At the optB88-vdW level, a slab cut parallel to the (111) plane of VPd₃ (thickness ≈ 11 Å) shows a computed band gap of 0.00 eV.

According to DFT-r2SCAN, substitutional As on the Si site in δ-FeAl₃Si₂ (Pbcn) (sublattice concentration 1/8) has a N(E) within ~0.4 eV of EF of 0.227 states/eV per atom.

According to DFT-r2SCAN, neutral antisite Mg on the Pb sublattice (next to 3 S and 3 Se) in Mg₂Pb₃S₄Se (C2/m) (simulation box of 30 atoms) has a computed width of the largest electronic gap close to EF of 1.452 eV and a computed gap between the highest occupied and lowest unoccupied levels of 1.452 eV.

At the DFT-HSE06 level, a slab cut parallel to the (110) plane of CuGaTe₂ (~8 Å thick, outermost Te replaced by S) shows an electron affinity (EA) of 3.75 eV.

At the MACE-MPA-0+D3(BJ) (machine-learned potential) level, perovskite YGaO₃ shows a mean atomic volume of 11.2 Å^3/atom.

According to r²SCAN+D3(BJ)-ATM, a neutral Rb interstitial in RbGeSbBr6 (P312) (27-atom cell) has a net spin magnetic moment per cell of 1 Bohr magnetons.

At the HSE12 level, a (101̄0) slab of Hf₂GaN (P6₃/mmc) (11.0 Å thick layer) shows an E_vac − EF of 3.94 eV.

According to DFT-HSE06, CoAg₂Cu₂ (Fmmm) has a total magnetic moment per atom of 0.37 μB per atom.

At the DFT-PBEsol level, a neutral vacancy on the Ta sublattice (site 4 of 5) in Zr₃Ta₅C₈ (Cm) (simulation box of 48 atoms) shows a N(E) within ~0.4 eV of EF of 0.271 states/eV per atom.

At the MACE-MPA-0 (machine-learned potential) level, a neutral vacancy on the Pt sublattice (next to 6 Se) in TiPt₂SSe₅ (P3m1) (36-atom supercell, referenced to the pure elements) (remark: doubtful: it includes the strain energy of another functional's geometry) shows a formation energy E_f of 2.85 eV.

At the rev-vdW-DF2 level, a sheet of HfPtSe3Te (C2/m) (2 layers) (remark: doubtful) shows an E_vac − EF of 4.84 eV.

At the DFT-PBEsol level, Ni substituting for Ga in L12 Fe3Ga (Pm-3m) (1 in 8) shows a ΔE_sub of 1.05 eV.

According to GAM, Ti₄VO₈ (C2/m) has a N(E) within ~0.4 eV of EF of 0.462 states/eV per atom, a spin polarisation of the electronic states near the Fermi level of 24.68 % and a maximum spin magnetic moment on a single atom of 1.775 Bohr magnetons.

According to r²SCAN+D3(BJ), a nanosheet of TeSeF (P1̄) (1L) (remark: doubtful) has an E_vac − EF of 5.41 eV.

According to DFT-HSE06, a (100) slab of YTaAl (P4/nmm) (8.1 Å thick layer) has a computed band gap of 0.00 eV.

At the r²SCAN+SOC level, a (100) slab of LaRh₂P₂ (P4/nmm) (12.5 Å thick layer) shows a surface energy γ of 1.01 J m⁻².

At the DFT-PBEsol level, CsKSiH₆ (F4̄3m) shows a mean atomic volume of 14.7 Å^3/atom.

According to DFT-PBEsol, BaPt₂P (Fddd) has a mean atomic volume of 25.7 Å^3/atom.

At the DFT-PBEsol level, a nanosheet of NiC₄N₂H₈O₄ (C2/m) (1L) shows an ionization energy of 4.69 eV.

According to DFT-HSE06, ordered AlAs₀.₃₇₅P₀.₁₂₅Sb₀.₅ (C2) has a computed band gap of 1.80 eV.

At the r²SCAN+rVV10 level, substitutional Sn on the Bi site in SrAgBiSe₃ (P2₁/m) (sublattice concentration 1/4) shows a net spin magnetic moment per cell of 0.921 Bohr magnetons and a maximum spin magnetic moment on a single atom of 0.182 Bohr magnetons.

At the DFT-HSE06 level, a (010) slab of Sr₂HfTe₄ (Pbam) (19.7 Å thick layer) shows a surface energy γ of 0.46 J m⁻².

At the r²SCAN+rVV10 level, a neutral vacancy on the Cd sublattice in CdOsF₆ (R3̄) (simulation box of 32 atoms) (remark: doubtful: differences from other cells or methods may come from unequal k-meshes, smearings or other settings) shows a maximum spin magnetic moment on a single atom of 1.438 Bohr magnetons.

At the DFT (LDA) level, neutral antisite Ca on the As sublattice (9-fold site) in CaMn₆As₄ (P6̄m2) (simulation box of 33 atoms) (remark: not the ground state; doubtful: the result may owe much to the strain of another method's geometry) shows a net spin magnetic moment per cell of 52.21 Bohr magnetons and a maximum spin magnetic moment on a single atom of 3.421 Bohr magnetons.